Simulation summary

With LC-ωPBE-D3(BJ)/SMD//B3LYP-D4 with no outer waters and a literature proton hydration energy, we obtain for the aqueous equilibrium [Co(H2O)6]²⁺ ⇌ [Co(OH)(H2O)5]⁺ + H⁺ (remark: the same calculation in ωB97M-V/SMD missed its lab check; the method's mean absolute error on like measurements is 4.1 log units) a pK_a at 25 °C of 10.7.
With PBE0-D3(BJ)/SMD//B3LYP-D4 with no outer waters and a literature proton hydration energy, we obtain for the reaction [VOF3(HF)(H2O)](aq) ⇌ [VOF4(H2O)]⁻(aq) + H⁺(aq) (remark: the same calculation in ωB97M-V/SMD missed its lab check; the method's mean absolute error on like measurements is 4.1 log units) a pK_a at 25 °C of -8.5.
With ωB97M-V/SMD//B3LYP-D4 with 12 explicit outer waters, we obtain for the ionization equilibrium [Cu(NO3)(H2O)5]⁺ ⇌ H⁺ + [Cu(NO3)(OH)(H2O)3] + H2O in aqueous media (ligand, in any protonation state: nitrate) (remark: this method missed its lab check; the method's mean absolute error on like measurements is 1.6 log units) a pK_a at 25 °C of 5.9 and a standard reaction Gibbs energy at 25 °C of 33.6 kJ/mol.
Calculations on the reaction [Zr(OH)2(H2O)6]²⁺ ⇌ [Zr(OH)3(H2O)3]⁺ + 2 H2O + H⁺ in aqueous solution with DLPNO-CCSD(T)/CBS//B3LYP-D4 plus ωB97M-V/SMD solvation with no outer waters and a literature proton hydration energy (remark: the same calculation in ωB97M-V/SMD missed its lab check; the method's mean absolute error on like measurements is 4.4 log units) yield a pK_a at 25 °C of -4.4.
With DLPNO-CCSD(T)/CBS//B3LYP-D4 plus ωB97M-V/SMD solvation with no outer waters and a literature proton hydration energy, we obtain for the aqueous conversion of OsO4 and H2O into the OsO4(OH)⁻ anion and H⁺ (remark: the same calculation in ωB97M-V/SMD missed its lab check; the method's mean absolute error on like measurements is 4.4 log units) a pK_a at 25 °C of 19.4.
Calculations on the aqueous equilibrium C4H6NO4⁻ ⇌ C4H5NO4²⁻ + H⁺ (ligand, in any protonation state: iminodiacetate) with r²SCAN-D4/SMD//B3LYP-D4 with no outer waters and a literature proton hydration energy (remark: the same calculation in ωB97M-V/SMD missed its lab check; the method's mean absolute error on like measurements is 3.4 log units) yield a pK_a at 25 °C of 12.8.
Calculations on the acid dissociation [Al(OH)3(H2O)2] ⇌ [Al(OH)4]⁻ + H2O + H⁺ in aqueous solution with ωB97M-V/SMD//B3LYP-D4 with 12 explicit outer waters plus a DLPNO-CCSD(T) correction found without them (remark: the same calculation in ωB97M-V/SMD missed its lab check; the method's mean absolute error on like measurements is 1.9 log units) yield a pK_a at 25 °C of 5.7.
With r²SCAN-D4/SMD//B3LYP-D4 with no outer waters and a literature proton hydration energy, we obtain for H⁺ release from [Cu(C6H5N3)(H2O)5]²⁺ yielding [Cu(C6H4N3)(H2O)4]⁺ + H2O in water (ligand, in any protonation state: benzotriazole) (remark: the same calculation in ωB97M-V/SMD missed its lab check; the method's mean absolute error on like measurements is 4.0 log units; a structure keeps a stray imaginary mode) a pK_a at 25 °C of 2.5.
Calculations on the aqueous equilibrium [Ru(NO3)(H2O)5]²⁺ ⇌ [Ru(NO3)(OH)(H2O)4]⁺ + H⁺ (ligand, in any protonation state: nitrate) with PBE0-D3(BJ)/SMD//B3LYP-D4 with no outer waters and a literature proton hydration energy (remark: the same calculation in ωB97M-V/SMD missed its lab check; the method's mean absolute error on like measurements is 4.1 log units; a structure keeps a stray imaginary mode) yield a pK_a at 25 °C of -2.4.
Calculations on the acid dissociation C3H5O3⁻ ⇌ C3H4O3²⁻ + H⁺ in aqueous solution (ligand, in any protonation state: L-lactate) with ωB97M-V/SMD//B3LYP-D4 with 12 explicit outer waters (remark: the method's mean absolute error on like measurements is 1.1 log units) yield a pK_a at 25 °C of 16.4 and a standard reaction Gibbs energy at 25 °C of 93.4 kJ/mol.
Calculations on the reaction C3H5N2⁺(aq) ⇌ C3H4N2(aq) + H⁺(aq) (ligand, in any protonation state: imidazole) with PBE0-D3(BJ)/SMD//B3LYP-D4 with no outer waters and a literature proton hydration energy (remark: the same calculation in ωB97M-V/SMD missed its lab check; the method's mean absolute error on like measurements is 3.8 log units) yield a pK_a at 25 °C of 6.9.
With ωB97M-V/SMD//B3LYP-D4 with no outer waters and a literature proton hydration energy, we obtain for the aqueous equilibrium [LaF5]²⁻ + H2O ⇌ [LaF5(OH)]³⁻ + H⁺ (remark: this method missed its lab check; the method's mean absolute error on like measurements is 4.1 log units) a pK_a at 25 °C of 19.3 and a standard reaction Gibbs energy at 25 °C of 109.9 kJ/mol.
Calculations on the ionization equilibrium [Al(C2H6O7P2)(H2O)5]⁺ ⇌ H⁺ + [Al(C2H5O7P2)(H2O)4] + H2O in aqueous media (ligand, in any protonation state: 1-hydroxyethane-1,1-diphosphonate) with ωB97M-V/SMD//B3LYP-D4 with 12 explicit outer waters (remark: this method missed its lab check; the method's mean absolute error on like measurements is 1.6 log units) yield a pK_a at 25 °C of 1.1 and a standard reaction Gibbs energy at 25 °C of 6.4 kJ/mol.
Calculations on [Pt(H2O)4]²⁺(aq) ⇌ [Pt(OH)(H2O)3]⁺(aq) + H⁺(aq) with PBE0-D3(BJ)/SMD//B3LYP-D4 with 12 explicit outer waters (remark: the same calculation in ωB97M-V/SMD missed its lab check; the method's mean absolute error on like measurements is 2.2 log units) yield a pK_a at 25 °C of 0.5.
With r²SCAN-D4/SMD//B3LYP-D4 with no outer waters and a literature proton hydration energy, we obtain for the reaction [WO2F2(H2O)2](aq) ⇌ [WO2F2(OH)(H2O)]⁻(aq) + H⁺(aq) (remark: the same calculation in ωB97M-V/SMD missed its lab check; the method's mean absolute error on like measurements is 4.0 log units) a pK_a at 25 °C of -0.5.
With r²SCAN-D4/SMD//B3LYP-D4 with 12 explicit outer waters, we obtain for the aqueous equilibrium [WO(OH)2(H2O)3]⁺ ⇌ [WO(OH)3(H2O)2] + H⁺ (remark: the same calculation in ωB97M-V/SMD missed its lab check; the method's mean absolute error on like measurements is 2.6 log units) a pK_a at 25 °C of 0.9.
Calculations on the aqueous equilibrium [Al(C2H5O7P2)(H2O)4] ⇌ [Al(C2H4O7P2)(H2O)4]⁻ + H⁺ (ligand, in any protonation state: 1-hydroxyethane-1,1-diphosphonate) with ωB97M-V/SMD//B3LYP-D4 with 12 explicit outer waters (remark: this method missed its lab check; the method's mean absolute error on like measurements is 1.6 log units) yield a pK_a at 25 °C of 4.7 and a standard reaction Gibbs energy at 25 °C of 27.0 kJ/mol.
With ωB97M-V/SMD//B3LYP-D4 with 12 explicit outer waters plus a DLPNO-CCSD(T) correction found without them, we obtain for the aqueous equilibrium [Cu(OH)(H2O)] ⇌ [Cu(OH)2]⁻ + H⁺ (remark: the same calculation in ωB97M-V/SMD missed its lab check; the method's mean absolute error on like measurements is 1.9 log units) a pK_a at 25 °C of 10.5.
Calculations on the reaction [FeF2(H2O)4](aq) ⇌ [FeF2(OH)(H2O)3]⁻(aq) + H⁺(aq) with ωB97M-V/SMD//B3LYP-D4 with 12 explicit outer waters (remark: this method missed its lab check; the method's mean absolute error on like measurements is 1.6 log units) yield a pK_a at 25 °C of 12.2 and a standard reaction Gibbs energy at 25 °C of 69.5 kJ/mol.
With DLPNO-CCSD(T)/CBS//B3LYP-D4 plus ωB97M-V/SMD solvation with no outer waters and a literature proton hydration energy, we obtain for the reaction [ZrCl2(OH)2(H2O)2](aq) ⇌ [ZrCl2(OH)3(H2O)]⁻(aq) + H⁺(aq) (remark: the same calculation in ωB97M-V/SMD missed its lab check; the method's mean absolute error on like measurements is 4.4 log units) a pK_a at 25 °C of 5.9.
With LC-ωPBE-D3(BJ)/SMD//B3LYP-D4 with no outer waters and a literature proton hydration energy, we obtain for the aqueous deprotonation reaction [InF2(H2O)4]⁺ → [InF2(OH)(H2O)3] + H⁺ (remark: the same calculation in ωB97M-V/SMD missed its lab check; the method's mean absolute error on like measurements is 4.1 log units; a structure keeps a stray imaginary mode) a pK_a at 25 °C of 5.3.
Calculations on the aqueous equilibrium [Hf(OH)4(H2O)2] ⇌ [Hf(OH)5(H2O)]⁻ + H⁺ with LC-ωPBE-D3(BJ)/SMD//B3LYP-D4 with no outer waters and a literature proton hydration energy (remark: the same calculation in ωB97M-V/SMD missed its lab check; the method's mean absolute error on like measurements is 4.1 log units) yield a pK_a at 25 °C of 10.3.
With PBE0-D3(BJ)/SMD//B3LYP-D4 with no outer waters and a literature proton hydration energy, we obtain for the solution-phase equilibrium [SeO2(OH)]⁻ ⇄ [SeO3]²⁻ + H⁺ (solvent: water) (remark: the same calculation in ωB97M-V/SMD missed its lab check; the method's mean absolute error on like measurements is 4.1 log units) a pK_a at 25 °C of 16.9.
With r²SCAN-D4/SMD//B3LYP-D4 with no outer waters and a literature proton hydration energy, we obtain for the aqueous deprotonation reaction [NiCl(H2O)5]⁺ → [NiCl(OH)(H2O)4] + H⁺ (remark: the same calculation in ωB97M-V/SMD missed its lab check; the method's mean absolute error on like measurements is 4.0 log units) a pK_a at 25 °C of 12.4.